crystal  space group  case  method  result
Hf4H  P3m1  -  r²SCAN  density 12.86 g/cm³; cohesive energy 5.70 eV/atom; states at Fermi level 0.869 per eV per atom
Mn2FeN3  P-3m1  -  r²SCAN  largest atomic moment 3.36 μB; magnetisation 0.00 T; size of the spin polarisation at Fermi level 0.00 %; lead of parallel spins over the best other order -191 meV per magnetic atom
Ba4Sr4Ca4H5F19  C2  (11-2) face  r²SCAN  surface energy 0.6 J/m2
Ag13Cu4Te3I15  Pmm2  (010) face  r2SCAN+rVV10  surface energy 0.2 J/m2